Simulation summary

We ran HSE on In3GaP4 (space group I-42m) and found that its formation energy is -0.37 eV per atom. When monoclinic (NO2)MoOF5 (space group Cm, No. 8) is calculated with HSE, the computed energy band gap is 5.29 eV. We ran r²SCAN on trigonal Hf3Ti2SnB8 (space group P3m1, No. 156) and found that its electron-phonon resistivity at 300 K is 10.6 uOhm cm. When orthorhombic LiMgTi4N6 (space group Pmmm, No. 47) is calculated with r²SCAN, the V/N is 9.4 A^3/atom. When orthorhombic OsAsS (space group Pbca, No. 61) is calculated with r2SCAN+rVV10, the V/N is 16.1 A^3/atom. We ran r2SCAN, of the electrons alone, at long wavelengths on LiAl4O5(OH)3 (space group Pm) and found that its refractive index anisotropy (Δn) is 0.029 and its RI is 1.711. We ran isotropic Eliashberg theory in r2SCAN on tetragonal Nb2MoSe (space group P4/nmm, No. 129) (spin-orbit: if heavy) and found that its superconducting critical temperature T_c (isotropic Migdal–Eliashberg, r2SCAN, with any spin–orbit coupling correction) is 9.6 K. When As2S3 (space group Pna21) is calculated with r2SCAN+rVV10, the shear modulus μ is 7 GPa and the Young's modulus of elasticity is 18 GPa. As measured, As2S3 (amorphous) has a shear modulus of 6.1 GPa and a Young's modulus of 15.9 GPa (298 K).